First-principles data

compound & method & remark & reaction energy (each species adsorbed separately) [eV] \\
\hline
the reaction Hf(CH3NCH2)(N(CH3)2)2(Cp)* → Hf(N(CH3)2)2(Cp)* + CH3NCH2* on Hf/N-terminated HfN(100) & r2SCAN+rVV10//rev-vdW-DF2 & this method puts whole depositions too far uphill & -0.01 \\
surface dissociation step O2(ad) → 2 O(ad) on rhodium(100) & r2SCAN+rVV10//rev-vdW-DF2 & not checked against measurements & -2.73 \\